## Mo2V9 (No. 12), Zr substitutional on vanadium (Zr_V) (site 3 of 5), 11.1% Zr-doped
LDA results
density of states within about 0.4 eV of the Fermi level: 1.366 states/eV per atom

## LiH2OCl (No. 51), N substitutional on O (N_O), on 1 of 8 sublattice sites
BEEF-vdW results
remark: doubtful: it includes the strain energy of another functional's geometry
substitution energy: 4.32 eV

## VNb4N5 (No. 187), C substitutional on N (C_N) (site 2 of 3), on 1 of 20 sublattice sites
r²SCAN+D3(BJ) results
substitution energy: 2.01 eV

## NiSe2 (No. 164), ultrathin sheet, layer number N = 1
TASK results
ionization energy: 5.04 eV

## MgTi2Sn (P4/mmm), Pb substituting for Mg, 25% Pb
AM05 results
density of states within about 0.4 eV of the Fermi level: 0.960 states/eV per atom

## ZnY3N (No. 62), Cu substitutional on Zn (Cu_Zn), on 1 of 8 sublattice sites
HSE06 results
remark: doubtful: the average over energy may be far from the value at the Fermi level itself, and can even change the other way
density of states within about 0.4 eV of the Fermi level: 0.274 states/eV per atom

## PuSi (No. 62)
HSE06 results
computed band gap: 0.00 eV

## Ba3LaO4 (P-1)
HSE06 results
density of states within about 0.4 eV of the Fermi level: 0.208 states/eV per atom

## SnCu2S2Se (No. 36), (110) slab, film thickness 17.3 Å
GGA-PBEsol results
surface energy: 0.45 J/m2

## SnNiNb (No. 216), (110) slab, film thickness 12.6 Å
r²SCAN+rVV10 results
work function: 4.67 eV

## NpAl3 (Pm-3m), Ca substituting for Np, 1 in 8
GGA-PBEsol results
remark: not the ground state
density of states within about 0.4 eV of the Fermi level: 1.486 states/eV per atom
spin polarisation near the Fermi level: 63.76 %
net spin moment of the cell: 27.68 μB
largest spin moment on one atom: 3.376 μB

## Zr3In (P63/mmc), neutral In-on-Zr antisite (site 2 of 2), 32-atom cell, Zr-rich
PET-OMat-S (machine-learned potential) results
defect formation energy: 1.12 eV

## HfI4 (P2/c)
HSE06+D3 results
lattice constant a: 7.400 Å
lattice constant b: 8.688 Å
lattice constant c: 7.091 Å
β of the conventional cell: 107.6 °

## SnMnTl2Cl6 (No. 148), (11-20) slab, film thickness 14.8 Å
r²SCAN+rVV10 results
remark: not the ground state
net moment: 0.50 μB/atom

## Ga3NiPt4La2 (No. 21), Pb substitutional on Ga (Pb_Ga) (5-fold site), on 1 of 9 sublattice sites
HSE12 results
density of states within about 0.4 eV of the Fermi level: 0.355 states/eV per atom

## CsCl-type FeCo, Cd substitutional on Fe (Cd_Fe), on 1 of 16 sublattice sites
r²SCAN results
density of states within about 0.4 eV of the Fermi level: 0.315 states/eV per atom
spin polarisation near the Fermi level: -14.79 %
net spin moment of the cell: 73.08 μB
largest spin moment on one atom: 3.104 μB

## La2Be2O5 (No. 15), P substitutional on O (P_O) (site 3 of 4), on 1 of 20 sublattice sites
DD-r²SCANH results
remark: doubtful
computed widest gap near the Fermi level: 2.713 eV

## SnRu5Sc6 (No. 71)
r²SCAN+D3(BJ) results
energy of formation: -0.68 eV/atom

## CrWB (No. 71), (100) slab, film thickness 6.1 Å
r²SCAN results
density of states within about 0.2 eV of the Fermi level: 0.755 states/eV per atom

## BiIrS (No. 29)
rVV10 results
remark: doubtful: it includes the strain energy of another functional's geometry
energy of formation: -0.26 eV/atom

## AlNb3C (No. 63), neutral missing C atom (v_C), 30-atom cell, chemical potentials of the pure elements
HSE06 results
remark: doubtful: it includes the strain energy of another functional's geometry
defect formation energy: 2.66 eV

## Mo3SnZr2Se12 (No. 149)
r²SCAN+rVV10 results
remark: doubtful: it includes the strain energy of another functional's geometry
energy of formation: -0.75 eV/atom

## Zr6N (No. 12), C substitutional on N (C_N), on 1 of 4 sublattice sites
r²SCAN+SOC results
remark: doubtful: it includes the strain energy of another functional's geometry
substitution energy: 2.21 eV

## Mo3Nb2N5 (No. 187), S substitutional on N (S_N) (site 3 of 3), on 1 of 20 sublattice sites
r²SCAN+SOC results
density of states within about 0.4 eV of the Fermi level: 0.407 states/eV per atom